## HI adsorbed on C6H6-precovered Mo(110) with 1.7 C6H6 per nm², A = 1.75 nm²
rev-vdW-DF2 results
remark: this method missed its lab check on clean surfaces
adsorption energy (negative if bound): -0.91 eV

## SiH2I2 on NiSi(111) with mixed Ni/Si termination and an iPr-dad precoverage of 0.6 per nm², 1.54 nm² cell, iPr-dad: 1,4-diisopropyl-1,4-diazabutadiene
RPBE//rev-vdW-DF2 results
remark: the same calculation in rev-vdW-DF2 missed its lab check on clean surfaces; an adsorbed state may be short-lived
adsorption energy (negative if bound): -0.59 eV

## NO adsorbate on the Ru(0001) slab with a pre-existing adlayer of 1.9 Cp rings/nm², A = 1.59 nm²
optB88-vdW//rev-vdW-DF2 results
remark: the same calculation in rev-vdW-DF2 missed its lab check on clean surfaces
adsorption energy (negative if bound): -2.95 eV

## CH2CHCCH adsorbate on Ir(100)
RPBE//rev-vdW-DF2 results
remark: the same calculation in rev-vdW-DF2 missed its lab check
adsorption energy (negative if bound): -3.20 eV
formation energy (against CH4(g) and H2(g)): 3.92 eV